Calculated properties

[r2SCAN] O3PdSr in C2/m, no. 12: mean distance from the Sr site to its 9 nearest neighbours = 2.726 Å